compound  space group  functional  average volume per atom [A^3/atom]
rhombohedral KZn2BO3Cl2  R32, no. 155  r²SCAN+D3(BJ)-ATM  20
rhombohedral F  R-3m, no. 166  vdW-DF-cx  16